According to HSE06 + SOC, positive charge carriers (holes) in In4As3P (space group Pmm2, No. 25) has a thermoelectric power at 600 K and a carrier density of 1e+18 cm⁻³ of 554 μV K⁻¹, a thermoelectric power at 600 K and a carrier density of 1e+19 cm⁻³ of 363 μV K⁻¹, a thermoelectric power at 600 K and a carrier density of 1e+20 cm⁻³ of 188 μV K⁻¹ and a thermoelectric power at 600 K and a carrier density of 1e+21 cm⁻³ of 71 μV K⁻¹.
At the r²SCAN + SOC level, free carriers (electrons) in Sr3ScIrO6 (space group R-3c, No. 167) shows a thermoelectric power at 600 K and a carrier density of 1e+18 cm⁻³ of -702 μV K⁻¹, a thermoelectric power at 600 K and a carrier density of 1e+19 cm⁻³ of -504 μV K⁻¹, a thermoelectric power at 600 K and a carrier density of 1e+20 cm⁻³ of -307 μV K⁻¹ and a thermoelectric power at 600 K and a carrier density of 1e+21 cm⁻³ of -124 μV K⁻¹.
At the r²SCAN + SOC level, positive charge carriers (holes) in Ag2HgGeTe2S2 (space group C2, No. 5) (remark: The undoped crystal's own electrons and holes change the coefficient by 10 μV/K or more up to 10¹⁹ per cm³ at 600 K and up to 10²⁰ at 900 K, and the second set's often at heavier doping and lower temperature too. Those values, of which some even have their sign reversed, hang on the gap, and on giving electrons and holes the same relaxation time. r2SCAN usually makes a gap too narrow. HSE06 gives these bands a gap of 0.75 eV) shows a thermoelectric power at 600 K and a carrier density of 1e+18 cm⁻³ of 5 μV K⁻¹, a thermoelectric power at 600 K and a carrier density of 1e+19 cm⁻³ of 417 μV K⁻¹, a thermoelectric power at 600 K and a carrier density of 1e+20 cm⁻³ of 271 μV K⁻¹ and a thermoelectric power at 600 K and a carrier density of 1e+21 cm⁻³ of 122 μV K⁻¹.
According to HSE06 + SOC, free carriers (electrons) in SrHfV2O8 (space group C2/m, No. 12) has a thermoelectric power at 600 K and a carrier density of 1e+18 cm⁻³ of -627 μV K⁻¹, a thermoelectric power at 600 K and a carrier density of 1e+19 cm⁻³ of -430 μV K⁻¹, a thermoelectric power at 600 K and a carrier density of 1e+20 cm⁻³ of -237 μV K⁻¹ and a thermoelectric power at 600 K and a carrier density of 1e+21 cm⁻³ of -71 μV K⁻¹.
According to r²SCAN + SOC, free carriers (electrons) in SnSiF6 (space group Fm-3m, No. 225) has a thermoelectric power at 600 K and a carrier density of 1e+18 cm⁻³ of -678 μV K⁻¹, a thermoelectric power at 600 K and a carrier density of 1e+19 cm⁻³ of -480 μV K⁻¹, a thermoelectric power at 600 K and a carrier density of 1e+20 cm⁻³ of -285 μV K⁻¹ and a thermoelectric power at 600 K and a carrier density of 1e+21 cm⁻³ of -112 μV K⁻¹.
At the r²SCAN + SOC level, holes in CdSb2 (space group I4122) (remark: The undoped crystal's own electrons and holes change the coefficient by 10 μV/K or more up to 10¹⁸ per cm³ at 300 K, up to 10¹⁹ at 600 K and up to 10²⁰ at 900 K, and the second set's often at heavier doping and lower temperature too. Those values, of which some even have their sign reversed, hang on the gap, and on giving electrons and holes the same relaxation time. r2SCAN usually makes a gap too narrow. HSE06 gives these bands a gap of 0.34 eV) shows a thermoelectric power at 600 K and a carrier density of 1e+18 cm⁻³ of -39 μV K⁻¹, a thermoelectric power at 600 K and a carrier density of 1e+19 cm⁻³ of 218 μV K⁻¹, a thermoelectric power at 600 K and a carrier density of 1e+20 cm⁻³ of 267 μV K⁻¹ and a thermoelectric power at 600 K and a carrier density of 1e+21 cm⁻³ of 117 μV K⁻¹.
According to HSE06 + SOC, holes in CsIO3 (space group R3m) has a thermoelectric power at 600 K and a carrier density of 1e+18 cm⁻³ of 594 μV K⁻¹, a thermoelectric power at 600 K and a carrier density of 1e+19 cm⁻³ of 396 μV K⁻¹, a thermoelectric power at 600 K and a carrier density of 1e+20 cm⁻³ of 207 μV K⁻¹ and a thermoelectric power at 600 K and a carrier density of 1e+21 cm⁻³ of 74 μV K⁻¹.
According to HSE06 + SOC, positive charge carriers (holes) in CsNb(PO4)2 (space group C2/m, No. 12) (remark: The holes are so heavy that they may hop rather than move in bands, which the calculation assumes) has a thermoelectric power at 600 K and a carrier density of 1e+18 cm⁻³ of 779 μV K⁻¹, a thermoelectric power at 600 K and a carrier density of 1e+19 cm⁻³ of 580 μV K⁻¹, a thermoelectric power at 600 K and a carrier density of 1e+20 cm⁻³ of 382 μV K⁻¹ and a thermoelectric power at 600 K and a carrier density of 1e+21 cm⁻³ of 188 μV K⁻¹.
At the HSE06 + SOC level, free carriers (electrons) in In3AsTe3 (space group Cm, No. 8) shows a thermoelectric power at 600 K and a carrier density of 1e+18 cm⁻³ of -267 μV K⁻¹ and a thermoelectric power at 600 K and a carrier density of 1e+19 cm⁻³ of -121 μV K⁻¹.
According to r²SCAN + SOC, positive charge carriers (holes) in zinc silicate (space group I-42m, No. 121) has a thermoelectric power at 600 K and a carrier density of 1e+18 cm⁻³ of 742 μV K⁻¹, a thermoelectric power at 600 K and a carrier density of 1e+19 cm⁻³ of 544 μV K⁻¹, a thermoelectric power at 600 K and a carrier density of 1e+20 cm⁻³ of 348 μV K⁻¹ and a thermoelectric power at 600 K and a carrier density of 1e+21 cm⁻³ of 169 μV K⁻¹.
At the r²SCAN + SOC level, free carriers (electrons) in Rb2PaF7 (space group C2/c, No. 15) (remark: The electrons are so heavy that they may hop rather than move in bands, which the calculation assumes) shows a thermoelectric power at 600 K and a carrier density of 1e+18 cm⁻³ of -876 μV K⁻¹, a thermoelectric power at 600 K and a carrier density of 1e+19 cm⁻³ of -678 μV K⁻¹, a thermoelectric power at 600 K and a carrier density of 1e+20 cm⁻³ of -479 μV K⁻¹ and a thermoelectric power at 600 K and a carrier density of 1e+21 cm⁻³ of -281 μV K⁻¹.
According to r²SCAN + SOC, holes in Y2ScIn3Se6 (space group C2/m) (remark: The undoped crystal's own electrons and holes change the coefficient by 10 μV/K or more up to 10¹⁸ per cm³ at 900 K, and the second set's often at heavier doping and lower temperature too. Those values hang on the gap, and on giving electrons and holes the same relaxation time. r2SCAN usually makes a gap too narrow. HSE06 gives these bands a gap of 0.95 eV) has a thermoelectric power at 600 K and a carrier density of 1e+18 cm⁻³ of 404 μV K⁻¹, a thermoelectric power at 600 K and a carrier density of 1e+19 cm⁻³ of 219 μV K⁻¹ and a thermoelectric power at 600 K and a carrier density of 1e+20 cm⁻³ of 76 μV K⁻¹.
At the r²SCAN + SOC level, electrons in In2Se2S (space group I41md) shows a thermoelectric power at 600 K and a carrier density of 1e+18 cm⁻³ of -409 μV K⁻¹, a thermoelectric power at 600 K and a carrier density of 1e+19 cm⁻³ of -219 μV K⁻¹ and a thermoelectric power at 600 K and a carrier density of 1e+20 cm⁻³ of -76 μV K⁻¹.
According to HSE06 + SOC, positive charge carriers (holes) in YBO2Se (space group Cmc2_1, No. 36) has a thermoelectric power at 600 K and a carrier density of 1e+18 cm⁻³ of 587 μV K⁻¹, a thermoelectric power at 600 K and a carrier density of 1e+19 cm⁻³ of 389 μV K⁻¹, a thermoelectric power at 600 K and a carrier density of 1e+20 cm⁻³ of 192 μV K⁻¹ and a thermoelectric power at 600 K and a carrier density of 1e+21 cm⁻³ of 34 μV K⁻¹.
At the r²SCAN + SOC level, free carriers (electrons) in potassium fluorotitanate (space group P6_3mc, No. 186) (remark: The electrons are so heavy that they may hop rather than move in bands, which the calculation assumes) shows a thermoelectric power at 600 K and a carrier density of 1e+18 cm⁻³ of -921 μV K⁻¹, a thermoelectric power at 600 K and a carrier density of 1e+19 cm⁻³ of -723 μV K⁻¹, a thermoelectric power at 600 K and a carrier density of 1e+20 cm⁻³ of -524 μV K⁻¹ and a thermoelectric power at 600 K and a carrier density of 1e+21 cm⁻³ of -324 μV K⁻¹.
According to HSE06 + SOC, free carriers (electrons) in Ba(BrO3)2·H2O (space group C2/c, No. 15) has a thermoelectric power at 600 K and a carrier density of 1e+18 cm⁻³ of -707 μV K⁻¹, a thermoelectric power at 600 K and a carrier density of 1e+19 cm⁻³ of -509 μV K⁻¹, a thermoelectric power at 600 K and a carrier density of 1e+20 cm⁻³ of -312 μV K⁻¹ and a thermoelectric power at 600 K and a carrier density of 1e+21 cm⁻³ of -123 μV K⁻¹.
At the HSE06 + SOC level, free carriers (electrons) in Ag5PS4Cl2 (space group Amm2, No. 38) shows a thermoelectric power at 600 K and a carrier density of 1e+18 cm⁻³ of -414 μV K⁻¹, a thermoelectric power at 600 K and a carrier density of 1e+19 cm⁻³ of -223 μV K⁻¹ and a thermoelectric power at 600 K and a carrier density of 1e+20 cm⁻³ of -76 μV K⁻¹.
At the HSE06 + SOC level, holes in ThRu4P12 (space group Im-3) shows a thermoelectric power at 600 K and a carrier density of 1e+18 cm⁻³ of 182 μV K⁻¹, a thermoelectric power at 600 K and a carrier density of 1e+19 cm⁻³ of 199 μV K⁻¹ and a thermoelectric power at 600 K and a carrier density of 1e+20 cm⁻³ of 70 μV K⁻¹.
According to r²SCAN + SOC, free carriers (electrons) in Cs2Au2SnS4 (space group Fddd, No. 70) has a thermoelectric power at 600 K and a carrier density of 1e+18 cm⁻³ of -488 μV K⁻¹, a thermoelectric power at 600 K and a carrier density of 1e+19 cm⁻³ of -294 μV K⁻¹, a thermoelectric power at 600 K and a carrier density of 1e+20 cm⁻³ of -135 μV K⁻¹ and a thermoelectric power at 600 K and a carrier density of 1e+21 cm⁻³ of -57 μV K⁻¹.
At the HSE06 + SOC level, electrons in K2LiAlH6 (space group R-3m) shows a thermoelectric power at 600 K and a carrier density of 1e+18 cm⁻³ of -479 μV K⁻¹, a thermoelectric power at 600 K and a carrier density of 1e+19 cm⁻³ of -284 μV K⁻¹ and a thermoelectric power at 600 K and a carrier density of 1e+20 cm⁻³ of -114 μV K⁻¹.
At the r²SCAN + SOC level, free carriers (electrons) in anti-Ruddlesden-Popper Ca4Sb2O (space group I4/mmm, No. 139) shows a thermoelectric power at 600 K and a carrier density of 1e+18 cm⁻³ of -441 μV K⁻¹, a thermoelectric power at 600 K and a carrier density of 1e+19 cm⁻³ of -248 μV K⁻¹ and a thermoelectric power at 600 K and a carrier density of 1e+20 cm⁻³ of -97 μV K⁻¹.
According to HSE06 + SOC, positive charge carriers (holes) in indium metaphosphate (space group Cc, No. 9) (remark: The holes are so heavy that they may hop rather than move in bands, which the calculation assumes) has a thermoelectric power at 600 K and a carrier density of 1e+18 cm⁻³ of 794 μV K⁻¹, a thermoelectric power at 600 K and a carrier density of 1e+19 cm⁻³ of 596 μV K⁻¹, a thermoelectric power at 600 K and a carrier density of 1e+20 cm⁻³ of 397 μV K⁻¹ and a thermoelectric power at 600 K and a carrier density of 1e+21 cm⁻³ of 202 μV K⁻¹.
At the r²SCAN + SOC level, positive charge carriers (holes) in BaSb3 (space group C2/m, No. 12) (remark: The undoped crystal's own electrons and holes change the coefficient by 10 μV/K or more up to 10²⁰ per cm³ at 300 K, up to 10²⁰ at 600 K and up to 10²¹ at 900 K, and the second set's often at heavier doping and lower temperature too. Those values, of which some even have their sign reversed, hang on the overlap, and on giving electrons and holes the same relaxation time. r2SCAN can close a real gap. HSE06 gives these bands no gap) shows a thermoelectric power at 600 K and a carrier density of 1e+18 cm⁻³ of -3 μV K⁻¹, a thermoelectric power at 600 K and a carrier density of 1e+19 cm⁻³ of -2 μV K⁻¹, a thermoelectric power at 600 K and a carrier density of 1e+20 cm⁻³ of 1 μV K⁻¹ and a thermoelectric power at 600 K and a carrier density of 1e+21 cm⁻³ of 6 μV K⁻¹.
According to HSE06 + SOC, free carriers (electrons) in monoclinic potassium hexafluoroyttrate has a thermoelectric power at 600 K and a carrier density of 1e+18 cm⁻³ of -512 μV K⁻¹, a thermoelectric power at 600 K and a carrier density of 1e+19 cm⁻³ of -316 μV K⁻¹ and a thermoelectric power at 600 K and a carrier density of 1e+20 cm⁻³ of -138 μV K⁻¹.
According to HSE06 + SOC, positive charge carriers (holes) in RbVO2(SeO4)·3H2O (space group P2_1, No. 4) (remark: The holes are so heavy that they may hop rather than move in bands, which the calculation assumes) has a thermoelectric power at 600 K and a carrier density of 1e+18 cm⁻³ of 780 μV K⁻¹, a thermoelectric power at 600 K and a carrier density of 1e+19 cm⁻³ of 581 μV K⁻¹, a thermoelectric power at 600 K and a carrier density of 1e+20 cm⁻³ of 382 μV K⁻¹ and a thermoelectric power at 600 K and a carrier density of 1e+21 cm⁻³ of 177 μV K⁻¹.
According to HSE06 + SOC, electrons in Ca3TeO6 (space group P21/c) has a thermoelectric power at 600 K and a carrier density of 1e+18 cm⁻³ of -511 μV K⁻¹, a thermoelectric power at 600 K and a carrier density of 1e+19 cm⁻³ of -315 μV K⁻¹, a thermoelectric power at 600 K and a carrier density of 1e+20 cm⁻³ of -145 μV K⁻¹ and a thermoelectric power at 600 K and a carrier density of 1e+21 cm⁻³ of -73 μV K⁻¹.
According to r²SCAN + SOC, holes in Ba2OSe (space group P4/nmm) has a thermoelectric power at 600 K and a carrier density of 1e+18 cm⁻³ of 736 μV K⁻¹, a thermoelectric power at 600 K and a carrier density of 1e+19 cm⁻³ of 537 μV K⁻¹, a thermoelectric power at 600 K and a carrier density of 1e+20 cm⁻³ of 341 μV K⁻¹ and a thermoelectric power at 600 K and a carrier density of 1e+21 cm⁻³ of 157 μV K⁻¹.
At the HSE06 + SOC level, free carriers (electrons) in Cs2SiP2 (space group Ibam, No. 72) shows a thermoelectric power at 600 K and a carrier density of 1e+18 cm⁻³ of -692 μV K⁻¹, a thermoelectric power at 600 K and a carrier density of 1e+19 cm⁻³ of -494 μV K⁻¹, a thermoelectric power at 600 K and a carrier density of 1e+20 cm⁻³ of -298 μV K⁻¹ and a thermoelectric power at 600 K and a carrier density of 1e+21 cm⁻³ of -118 μV K⁻¹.
According to HSE06 + SOC, holes in ScGa7N8 (space group Cm) has a thermoelectric power at 600 K and a carrier density of 1e+18 cm⁻³ of 745 μV K⁻¹, a thermoelectric power at 600 K and a carrier density of 1e+19 cm⁻³ of 547 μV K⁻¹, a thermoelectric power at 600 K and a carrier density of 1e+20 cm⁻³ of 351 μV K⁻¹ and a thermoelectric power at 600 K and a carrier density of 1e+21 cm⁻³ of 170 μV K⁻¹.
At the r²SCAN + SOC level, free carriers (electrons) in stillwellite-type lead borophosphate shows a thermoelectric power at 600 K and a carrier density of 1e+18 cm⁻³ of -714 μV K⁻¹, a thermoelectric power at 600 K and a carrier density of 1e+19 cm⁻³ of -516 μV K⁻¹, a thermoelectric power at 600 K and a carrier density of 1e+20 cm⁻³ of -319 μV K⁻¹ and a thermoelectric power at 600 K and a carrier density of 1e+21 cm⁻³ of -132 μV K⁻¹.
According to r²SCAN + SOC, holes in BaCl2·H2O (space group Pnma) has a thermoelectric power at 600 K and a carrier density of 1e+18 cm⁻³ of 722 μV K⁻¹, a thermoelectric power at 600 K and a carrier density of 1e+19 cm⁻³ of 524 μV K⁻¹, a thermoelectric power at 600 K and a carrier density of 1e+20 cm⁻³ of 329 μV K⁻¹ and a thermoelectric power at 600 K and a carrier density of 1e+21 cm⁻³ of 155 μV K⁻¹.
According to HSE06 + SOC, electrons in C10H6CaN4O4 (space group I41/amd) has a thermoelectric power at 600 K and a carrier density of 1e+18 cm⁻³ of -750 μV K⁻¹, a thermoelectric power at 600 K and a carrier density of 1e+19 cm⁻³ of -552 μV K⁻¹, a thermoelectric power at 600 K and a carrier density of 1e+20 cm⁻³ of -353 μV K⁻¹ and a thermoelectric power at 600 K and a carrier density of 1e+21 cm⁻³ of -152 μV K⁻¹.